Q: What does DFT-r2SCAN give for the CdCu₂GeSeS₃(010) surface [Cm] (CuS-terminated, with CdGeSeS beneath, from the bulk band edges)?
A: The ionization energy is 5.5 eV.

Task: estimate the r2SCAN+rVV10 result for the Ag₂BaTe₂(001) surface [Pnma] (Te-terminated, with Ag beneath, from the bulk band edges).
Answer: electron affinity 4.0 eV